Simulation summary

When a N_O center in HfSiO4 [I41/amd, #141] (charge +2, spin 1/2, about C1 symmetry, nucleus: Si with 4 O at 1.60 to 1.77 Å, 2.57 Å from the atom with the most spin) is calculated with DD-PBE0 on HSE06 geometries (remark: a lower, rearranged state exists; the isotropic part lacks core polarization), the A_iso(²⁹Si) is -23.7 MHz and the anisotropic ²⁹Si hyperfine constant b (A∥ = a + 2b) is -3.47 MHz.